Computed values

Compound & Symmetry & Case & Method & Remark & Result \\
\hline
InBAsSb & R3m & at 3 GPa & PBEsol & - & relative volume variation -4.178 % \\
NaMgPO3 & C2/c & on the lattice of NaMgBO3 & optB86b-vdW & - & computed bandgap energy 0.00 eV \\
lithium bismuth iodide (LiBiI4) & Imma & -0.5% biaxial strain in the (001) plane & r2SCAN & doubtful & hole effective mass mh* harmonically averaged over directions 0.812 mₑ \\
Mg4ZnO5 & I4/mmm & - & MACE-MPA-0 (machine-learned potential) & - & GH 100.6 GPa; E_Hill 247.6 GPa; elastic modulus C11 302.4 GPa; elastic modulus C12 56.21 GPa; elastic modulus C13 102.4 GPa; elastic modulus C33 251.3 GPa \\
scandium copper indium oxide (ScCu2InO4) & P-3m1 & - & LDA & - & volume per atom 12.7 Å3/atom \\
AlB2-type WB2 & P6/mmm & - & BLYP & without LO-TO splitting & highest phonon wavenumber at q = 0 (without LO–TO splitting) 793 cm-1 \\
CdI2-type IrTe2 & - & +2.25% uniaxial strain along [11-20] & PBE+D3(BJ) & - & mean lateral strain ε_lat -0.840 % \\
TiTaAl2 intermetallic & Amm2 & - & PBEsol & - & volume per atom 16.1 Å3/atom \\
SiGe & Amm2 & +2.4% biaxial strain in the (100) plane & PBE & doubtful & energy difference ΔE with respect to the unstrained lattice 13.27 meV atom⁻¹ \\
tungsten selenide (WSe3) & P-421m & +1.6% biaxial strain in the (001) plane & PBE+D3(BJ) & - & energy difference ΔE with respect to the unstrained lattice 0.826 meV atom⁻¹; mean in-plane stress (negative in compression) 0.279 GPa \\
zinc tin oxide (ZnSn3O4) & Pmm2 & - & PBE+D3 & - & effective mass of electrons 0.53 mₑ \\
IrNi3GeSi3 & Pm & +1.5% biaxial strain in the (001) plane & PET-MAD-S 1.6 (machine-learned potential) & - & energy difference ΔE with respect to the unstrained lattice 4.561 meV atom⁻¹; mean in-plane stress (negative in compression) 3.704 GPa \\
CuSbOS & R3m & at 2 GPa & PBE & without LO-TO splitting & highest phonon wavenumber at q = 0 (without LO–TO splitting) 311 cm-1 \\
AlB4N5 & R3m & -1% biaxial strain in the (10-10) plane & PBE & - & effective mass of electrons 0.50 mₑ \\
molybdenum sulfide (MoS2) & - & nanosheet, +1% uniaxial strain along a shortest lattice vector, other dimensions held & PBE & - & computed bandgap energy 1.56 eV \\
Pt4CuAl10 intermetallic & I4/mmm & +2.4% uniaxial strain along [110] & EAM (force field) & - & volume per atom 17.0 Å3/atom \\